Simulation summary

At the r2SCAN+SOC level, AuZnGa2 in Cmcm (using the CuZnGa2 cell parameters) shows a density of states within about 0.2 eV of the Fermi level of 0.221 states/eV per atom.